DFT results

r²SCAN gives Ga<sub>8</sub>As<sub>5</sub>N<sub>3</sub> [I4/mmm] (remark: doubtful: the cell and its end members may not have kept one structure) an excess enthalpy over a mechanical mixture of Fm-3m GaN and Fm-3m GaAs of 438.2 meV/atom.